Calculated properties

r2SCAN+rVV10 predicts that a K-on-Ge substitution (K$_{\mathrm{Ge}}$) in ordered GeSe$_{0.75}$S$_{0.25}$ (P-1) (an ordered alloy, on the 2i site with 1 S + 2 Se neighbours at a mean 2.53 Å) has a Bader charge on K for defect charge state q = -1 of 0.77 e.